DFT results

AsSbTiZr in P-3m1 was studied in DFT (r2SCAN), where its number of 4d electrons per zirconium atom in filled states equals 3.2, its occupied Zr 4d band center relative to the Fermi level equals -2.78 eV, its number of 3d electrons per titanium atom in filled states equals 3.0, its occupied Ti 3d band center relative to the Fermi level equals -2.12 eV, its number of 5s electrons per antimony atom in filled states equals 1.6 and its occupied Sb 5s band center relative to the Fermi level equals -9.78 eV. Cr4GaAl in Cmmm was studied in DFT (r2SCAN), where its number of 3p electrons per aluminum atom in filled states equals 2.3 and its occupied Al 3p band center relative to the Fermi level equals -3.88 eV. CsReCl6 in R-3 was studied in r2SCAN+rVV10, where its number of 5p electrons per cesium atom in filled states equals 6.0, its occupied Cs 5p band center relative to the Fermi level equals -7.03 eV, its number of 5d electrons per rhenium atom in filled states equals 4.8, its occupied Re 5d band center relative to the Fermi level equals -3.84 eV, its number of 3p electrons per chlorine atom in filled states equals 5.4 and its occupied Cl 3p band center relative to the Fermi level equals -2.79 eV. Within DFT (r2SCAN), Tl2C2O4 in P21/c is found to have a number of 2p electrons per oxygen atom in filled states of 4.7 and a band center ε_2p − E_VBM of occupied O states of -3.55 eV. CoPSe in Pca21 was studied in DFT (r2SCAN), where its number of 3d electrons per cobalt atom in filled states equals 7.9, its band center ε_3d − E_VBM of occupied Co states equals -1.50 eV, its number of 3p electrons per phosphorus atom in filled states equals 3.4, its band center ε_3p − E_VBM of occupied P states equals -3.48 eV, its number of 4p electrons per selenium atom in filled states equals 4.3 and its band center ε_4p − E_VBM of occupied Se states equals -3.83 eV. Within DFT (r2SCAN), MgSc4Zn in P4/mmm is found to have a number of 3d electrons per scandium atom in filled states of 2.0, an occupied Sc 3d band center relative to the Fermi level of -0.99 eV, a number of 3d electrons per zinc atom in filled states of 9.9 and an occupied Zn 3d band center relative to the Fermi level of -7.20 eV. Al3InZr12 in P4/mmm was studied in DFT (r2SCAN), where its number of 4d electrons per zirconium atom in filled states equals 3.1, its occupied Zr 4d band center relative to the Fermi level equals -1.51 eV, its number of 5s electrons per indium atom in filled states equals 1.1, its occupied In 5s band center relative to the Fermi level equals -6.34 eV, its number of 5p electrons per indium atom in filled states equals 2.5 and its occupied In 5p band center relative to the Fermi level equals -2.35 eV. Within r2SCAN+rVV10, AuKSe5 in Ibam is found to have a number of 3p electrons per potassium atom in filled states of 6.0, a band center ε_3p − E_VBM of occupied K states of -13.26 eV, a number of 5d electrons per gold atom in filled states of 9.6, a band center ε_5d − E_VBM of occupied Au states of -2.97 eV, a number of 4p electrons per selenium atom in filled states of 4.3 and a band center ε_4p − E_VBM of occupied Se states of -2.76 eV. Within DFT (r2SCAN), RuTa14Ti in Cmmm is found to have a number of 3d electrons per titanium atom in filled states of 2.9, an occupied Ti 3d band center relative to the Fermi level of -1.37 eV, a number of 5d electrons per tantalum atom in filled states of 4.0, an occupied Ta 5d band center relative to the Fermi level of -1.83 eV, a number of 4d electrons per ruthenium atom in filled states of 7.2 and an occupied Ru 4d band center relative to the Fermi level of -2.83 eV. Y3Au3Sb4 in I-43d was studied in DFT (r2SCAN), where its number of 5p electrons per antimony atom in filled states equals 3.8 and its band center ε_5p − E_VBM of occupied Sb states equals -2.68 eV. Within r2SCAN+rVV10, RbGdAgTe3 in Cmcm is found to have a number of 4p electrons per rubidium atom in filled states of 6.0, an occupied Rb 4p band center relative to the Fermi level of -10.84 eV, a number of 4d electrons per silver atom in filled states of 9.8, an occupied Ag 4d band center relative to the Fermi level of -4.05 eV, a number of 5d electrons per gadolinium atom in filled states of 2.0 and a number of 4f electrons per gadolinium atom in filled states of 7.1. Within DFT (r2SCAN), Sr3Ni2Zn2As4 in P-3m1 is found to have a number of 3d electrons per nickel atom in filled states of 9.0, an occupied Ni 3d band center relative to the Fermi level of -1.30 eV, a number of 3d electrons per zinc atom in filled states of 10, an occupied Zn 3d band center relative to the Fermi level of -7.20 eV, a number of 4s electrons per arsenic atom in filled states of 1.7 and an occupied As 4s band center relative to the Fermi level of -10.90 eV.